Calculated properties

Formula  Case  Method  Directionally averaged hole effective mass (harmonic mean) [m_e]  E_strain [meV atom⁻¹]  Average in-plane stress (tensile positive) [GPa]
cerussite (lead carbonate)  biaxial ε∥ = +2%, (001) plane  r2SCAN+rVV10  1.474  2.172  1.461